When Rb2ZnO2 (I4/mmm) is calculated with DFT-PBEsol, the hole eff. mass (directional harmonic avg.) is 2.072 m0, the polycrystalline shear modulus in the Voigt-Reuss-Hill approximation is 12.68 GPa, the Hill-averaged Young's modulus is 33.18 GPa, the elastic stiffness constant C11 is 38.25 GPa and the elastic stiffness constant C12 is 17.73 GPa.